DFT results

## VHf₂SeS₅ (#8), at 2 GPa
PBEsol+DMFT results
max. long-lived d moment (PM state): 1.114 μB
maximum equal-time d-shell moment: 1.965 μB
ratio of the quasiparticle effective mass to the band mass: 2.006

## VSn₃Se₈ (#164), under biaxial strain of -2.25% in the (0001) plane, other dimensions fixed
PBEsol+DMFT results
max. long-lived d moment (PM state): 1.288 μB
maximum equal-time d-shell moment: 2.107 μB
ratio of the quasiparticle effective mass to the band mass: 2.076

## TiV₃Pb₂Ge₂ (#156)
PBEsol+DMFT results
max. long-lived d moment (PM state): 0.804 μB
maximum equal-time d-shell moment: 2.158 μB
ratio of the quasiparticle effective mass to the band mass: 1.641

## Mn₂Rh₃Ge (#164), at 6 GPa
PBEsol+DMFT results
max. long-lived d moment (PM state): 3.872 μB
maximum equal-time d-shell moment: 3.984 μB

## Nb₂MnIn (#123), (001) plane strained biaxially by -1%
PBEsol+DMFT results
max. long-lived d moment (PM state): 0.308 μB
maximum equal-time d-shell moment: 1.887 μB
ratio of the quasiparticle effective mass to the band mass: 1.255

## SrMnSn (#129)
PBEsol+DMFT results
max. long-lived d moment (PM state): 4.698 μB
maximum equal-time d-shell moment: 4.734 μB

## TiNi₆As (#123)
PBEsol+DMFT results
max. long-lived d moment (PM state): 0.079 μB
maximum equal-time d-shell moment: 1.595 μB
ratio of the quasiparticle effective mass to the band mass: 1.394

## L12 TiAl3 (Pm-3m)
PBEsol+DMFT results
max. long-lived d moment (PM state): 0.170 μB
maximum equal-time d-shell moment: 1.655 μB
ratio of the quasiparticle effective mass to the band mass: 1.130